Crystal; Symmetry; Method; Result
monoclinic VScAc2O6; P2_1/c, #14; HSE06; computed bandgap 2.77 eV
tetragonal Ru5Nb2MgB2; P4/mbm, #127; r2SCAN; "L* value 80; a* (CIELAB colour) -1; colour coordinate b* 2; CIELAB chroma 2"
triclinic PdSi4P4; P1, #1; r2SCAN; "optical reflectivity R at 450 nm 46 %; optical reflectivity R at 550 nm 44 %; optical reflectivity R at 633 nm 42 %; optical reflectivity R at 650 nm 42 %"
orthorhombic Mg2Ca3; Fdd2, #43; r2SCAN; mean atomic volume 34.2 Å3/atom